Computed values

Compound & Space group & System & Method & Remark & Result \\
\hline
amorphous SiO2 with 4.1×10¹⁴ OH/cm² & - & reaction O-H* + O-GaEt2* → (O)2GaEt* + C2H6 (later ligand exchange; following O-H* + GaEt3 → O-GaEt2* + C2H6; the grafted Ga is bonded to one O and one OH of the surface), slab model with a 1.45 nm² lateral cell & transition-state theory on ωB97M-V//r2SCAN+rVV10 & r2SCAN+rVV10 missed its lab check on barriers; one patch of a glass that a learned potential made & log10[k(100 °C)/s⁻¹] -2.7; log10[k(200 °C)/s⁻¹] 0.5; log10[k(300 °C)/s⁻¹] 2.6; log10[k(400 °C)/s⁻¹] 4.1 \\
α-Al2O3 & - & Mo interstitial & r2SCAN with HSE06 band edges & a lower state may be missing; a further charge may be stable; the carriers may be the host's own; a charge may not be stable & maximum stable charge state, q_max 6 e \\
adsorbed SiCl4 on the Ru/Si-terminated (110) surface of CsCl-type RuSi & - & - & detailed balance with unit sticking on r2SCAN+rVV10//rev-vdW-DF2 & the same calculation in rev-vdW-DF2 missed its lab check on binding energies & log10(k_des/s⁻¹) at 200 °C 10.7; log10(k_des/s⁻¹) at 300 °C 11.4; log10(k_des/s⁻¹) at 400 °C 11.9 \\
substrate-free TiO2 film (tetragonal rutile, P42/mnm) with (100) orientation and 6 layers of cations & - & (2×2) surface cell of 54 Å², 3 HCl adsorbed per side & r2SCAN+rVV10 & not checked against measurements; sensitive to the arrangement of H & absolute difference in E_vac between the top and bottom surfaces 0.07 eV; IE shift vs. bare film (from bulk E_v, avg. of both faces) 0.43 eV \\
a-In–Ga–Zn–O with cation ratio In:Ga:Zn = 4:2:3 & - & O atom (of a hydroxyl; neighbours Zn at 1.98 Å (which has 5 O), In at 2.23 Å (5 O), In at 2.38 Å (6 O); H at 0.973 Å; 0.97 Å from the defect) at interstitial H (charge -1; as a hydroxyl; nearest metals Zn at 2.4 Å, In at 2.6 Å, In at 2.6 Å, In at 3.0 Å and In at 3.0 Å) & r²SCAN & such values missed their lab check; a learned potential made the glass; it may ionize in a larger cell; metals trap two of the electrons, and in HSE06 such forms are almost never as stable as charge +1; includes a lasting rearrangement of the glass; the sign means little, as η is near 1 & ¹⁷O quadrupole coupling constant (C_Q) -6.06 MHz; electric-field-gradient (EFG) asymmetry η 0.94 \\
amorphous ternary oxide containing indium and zinc in a mole ratio of 1 to 2 & - & In atom (neighbours O at 2.17, 2.19, 2.20, 2.21, 2.23 and 2.32 Å; nearest metal Zn at 3.09 Å; 6.02 Å from the defect) at an O vacancy (charge +1; the missing O was bonded to 1 In and 3 Zn; nearest metals In at 2.2 Å, Zn at 2.4 Å, Zn at 2.5 Å, Zn at 2.6 Å and Zn at 3.3 Å) & r²SCAN & not checked against measurements; a learned potential made the glass; the structure isn't a minimum in HSE06; it may ionize in a larger cell; this method's Ga and In couplings were 30 to 70% too small in two measured radicals; the isotropic part lacks core polarization; this form is never the stable one in HSE06 & a_iso(¹¹⁵In) 29.3 MHz; weakest principal hyperfine coupling to the indium-115 nucleus 28.1 MHz; ¹¹⁵In hyperfine interaction along the principal axis of second-strongest coupling 28.2 MHz; principal hyperfine parameter A_ii of ¹¹⁵In (largest in magnitude) 31.6 MHz \\
gas-phase dissociative electron attachment e⁻ + SbCl2(OMe) → SbCl(OMe) + Cl⁻ & - & - & PBE0-D3(BJ)//ωB97X-D3(BJ) & not checked against measurements & thermochemical reaction threshold ΔE(0 K) 0.03 eV \\
third TS of the aqueous Si(OSiH3)2(OH)-OSiH3 + HF reaction (Si-O bond-breaking pathway, cluster model of SiO2) & - & 3 further explicit waters, etchant at 1 mol/L, associative path; at this point: Si-O breaks & B3LYP-D4/C-PCM & - & Si-O bond distance (bond to the leaving group) 2.283 angstrom; imaginary frequency magnitude 126 1/cm \\
bare TiN(100) surface & - & ordered monolayer of the thiol C6H6S (R-SH → RS* + ½ H2, R = phenyl), 3.74 molecules/nm², 1 per cell & rev-vdW-DF2 & - & mean molecule–substrate bond count 2 per molecule; average adsorbate–substrate bond length d(S–Ti) 2.64 angstrom \\
β-Si3N4 & P6_3/m & C substitutional on Si neighboring a N monovacancy, charge -2, spin 1/2, on the N site with 3 Si at a mean 1.74 Å, about C1 symmetry, nucleus: Si with 4 N at 1.73 to 1.76 Å, 2.9 Å from the atom with the most spin & DD-PBE0 on HSE06 geometries & - & spin density integrated over the atom's Voronoi cell 0.016 electrons \\
free pair of neutral titanium and germanium atoms & - & Φ = V/V_C, with V_C the bare-nucleus Coulomb repulsion, lowest electronic state found & scalar-relativistic r2SCAN & not checked against measurements; r2SCAN's free Ti atom has a configuration that isn't the lowest in CCSD(T) & screening function at an interatomic distance of 0.9 Å 0.0141; screening function at an interatomic distance of 1 Å 0.00998; screening function at an interatomic distance of 1.1 Å 0.00699; screening function at an interatomic distance of 1.2 Å 0.00485; screening function at an interatomic distance of 1.3 Å 0.00332; screening function at an interatomic distance of 1.4 Å 0.00224 \\
monoclinic ZrO2 & - & H interstitial, charge +1, C1 symmetry, local vibrational mode: the 2nd highest of 2, a bend or wag of H across its bond to O & RPBE at r2SCAN's lattice & - & ν_harm 892 1/cm \\
otherwise H-covered (0001) surface of 4H-SiC & - & reaction Al(CH3)3(g) → Al(CH3)2* + CH3* (dissociative adsorption) at two neighbouring top atoms (bare Si and bare Si), slab model with a 0.98 nm² lateral cell & r2SCAN+rVV10 & this method missed its lab check on barriers; a spin crossing wasn't calculated; no saddle was found & activation energy from the start of the reaction path 0.00 eV \\
a-In–Ga–Zn–O with cation ratio In:Ga:Zn = 3:1:1 & - & Ga atom (neighbours O at 1.83, 1.86, 1.86, 1.93 and 2.15 Å; nearest metal Zn at 2.80 Å; 2.6 Å from the defect) at interstitial H (charge +1; as a hydroxyl; nearest metals Ga at 2.6 Å, In at 2.6 Å, In at 2.6 Å, In at 3.0 Å and Zn at 3.2 Å) & LAK ΔSCF on r2SCAN geometries & not checked against measurements; a learned potential made the glass; without the cell's charged background, about 0.2 eV higher per unit of positive charge & Ga 2p core-level shift (CLS) from the mean Ga binding energy in the pristine film 0.28 eV \\
a-In–Ga–Zn–O with cation ratio In:Ga:Zn = 1:3:6 & - & O atom (bonded to 1 Ga and 3 Zn at 1.84 to 2.13 Å), pristine structure from quench run 1 & r²SCAN & such values missed their lab check; a learned potential made the glass & ¹⁷O quadrupole coupling constant (C_Q) 2.66 MHz; electric-field-gradient (EFG) asymmetry η 0.53 \\
Zn at the Σ13 (31-40)[0001] symmetric tilt grain boundary in hcp Ru & - & one solute atom per 0.83 nm² & RPBE & only its sign in r2SCAN was checked against measurements; the host has moments that may be an artifact & Rice-Wang change in work of separation per solute atom, solute left in its as-cleaved position (negative if embrittling) -0.95 eV \\